Simulation summary

formula; symmetry; case; method; remark; highest-frequency Γ mode without LO–TO splitting [1/cm]
BaSnS₃; C2/m, monoclinic; -; PET-OMAD-S (machine-learned potential); without LO-TO splitting; 339
Ga₇AlN₈; R3m, rhombohedral; -; r²SCAN; without LO-TO splitting; 807
SrCdBiF; P4/nmm, tetragonal; ε = +2% along [110], all other strain components zero; HSE06; without LO-TO splitting; 211
ZnAsP; I2₁2₁2₁, orthorhombic; -; r²SCAN; without LO-TO splitting; 385
MgHg₂ZnS₄; R3m, rhombohedral; -; PBEsol; without LO-TO splitting; 363
Ga₂Al₂As₃Sb; C2, monoclinic; under biaxial strain of -2% in the (001) plane; PET-OMAD-S+D3(BJ) (machine-learned potential); without LO-TO splitting; 373
D022 TaNi₃; -; under biaxial strain of +2.4% in the (100) plane; EAM (force field); without LO-TO splitting; 280
SiBr4; I-42m; -; PET-OMAD-S+D3(BJ) (machine-learned potential); without LO-TO splitting; 468
Ag₅Cu₃; P4/mmm, tetragonal; ε = +1.5% along [110], all other strain components zero; PET-OMat-S (machine-learned potential); without LO-TO splitting; 213
Zn4SSeTe2; Amm2; -; LDA; without LO-TO splitting; 282
ZrTiPt2Si2; P-4m2; -1.6% biaxial strain in the (100) plane; r2SCAN+D3(BJ); without LO-TO splitting; 380
Ti₂Ag; I4/mmm, tetragonal; -; WC; without LO-TO splitting; 294
Sr3AsBr3; Pm-3m; on the lattice of Sr3SbBr3; HISS; without LO-TO splitting; 128
Ti2SiGe3; P3m1; on the lattice of Sn2SiGe3; PBEsol; without LO-TO splitting; 321
AgFe₂IO₆; R3, rhombohedral; -; PBEsol; without LO-TO splitting; 617
BiNO₂F₆; Cmmm, orthorhombic; 6 GPa; rVV10; "doubtful: it relaxed to a cell whose proportions differ from the given one's by over 8%; without LO-TO splitting"; 2319